At the DFT-PBE level, Sn2MgO3(010) [P2_1/m] (4.0-Å-thick slab) shows a CBM depth below vacuum of 2.8 eV. According to DFT-PBEsol, the (001) surface of Mg3Zn2O5 [Immm] (7.5 Å film) has a CBM depth below vacuum of 3.2 eV. According to DFT (LDA), a sheet of PbBrI [P3m1] (2 layers) (remark: doubtful) has a CBM depth below vacuum of 4.5 eV. At the PBE+D3(BJ) level, LiNa3S4(11-20) [P-6m2] (10.8-Å-thick slab) shows a CBM depth below vacuum of 3.0 eV. According to PBE+D3(BJ), alpha-quartz germanium dioxide(0001) [P3_121] (11.5-Å-thick slab) has a CBM depth below vacuum of 5.0 eV. At the DFT (LDA) level, a free-standing 2D crystal of WSSe [P-3m1] (layer count 3) (remark: doubtful) shows a CBM depth below vacuum of 4.6 eV. According to r2SCAN+rVV10, cesium hexafluorobismuthate(11-20) [R-3] (4.1-Å-thick slab) has a CBM depth below vacuum of 6.2 eV. At the WC level, Cd2CaAs2(11-20) [P-3m1] (6.6-Å-thick slab) shows a CBM depth below vacuum of 4.0 eV. At the r2SCAN+D3(BJ) level, a free-standing 2D crystal of GaInSe2 [P6_3mc] (1 layer thick) (remark: doubtful) shows a CBM depth below vacuum of 4.3 eV. At the HSEsol level, the (0001) surface plane of geikielite (magnesium titanate) [R-3] (9.4-Å-thick slab) shows a CBM depth below vacuum of 1.5 eV. According to r2SCAN+rVV10, a sheet of Sb2S3 [R-3m] (1 layer) has a CBM depth below vacuum of 5.0 eV. Experimentally, SiO2 (amorphous) has an electron affinity of 0.9 eV (300 K, approximate). According to PBE+D3(BJ), alpha-cristobalite silica(100) (10.1-Å-thick slab) has a CBM depth below vacuum of 4.7 eV. According to DFT-PBEsol, a sheet of Hf2TiSnS8 has a CBM depth below vacuum of 5.7 eV. According to DFT-r2SCAN, the (010) surface of MgSiSb2 [Pna21] (13.5 Å film) has a CBM depth below vacuum of 4.1 eV. At the SCAN level, GaAl2As3(010) [Imm2] (12.2-Å-thick slab) shows a CBM depth below vacuum of 4.1 eV. At the PBE+D3(BJ) level, a free-standing 2D crystal of ScBiSe2Te [R3m] (layer count 2) (remark: doubtful) shows a CBM depth below vacuum of 5.6 eV.